Simulation summary

Q: What does HSE06 on r2SCAN+rVV10 geometries give for γ-InSe (R3m) doped with Cl on 3.12% of the Se sites (5.3×10²⁰ cm⁻³) (bulk layered structure, periodic neutral dopants, site beside 3 In in the upper half of the layer (along z), host r2SCAN+rVV10 lattice, SOC off) (remark: not checked against measurements)?
A: The shift of the valence band edge on doping (aligned at the host's cores) is -0.061 eV, the spectral weight kept by the valence band edge is 97 %, the share of the valence band edge on Cl is 0.6 %, the shift of the conduction band edge on doping (aligned at the host's cores) is -0.107 eV, the spectral weight kept by the conduction band edge is 97 % and the share of the conduction band edge on Cl is 1.6 %.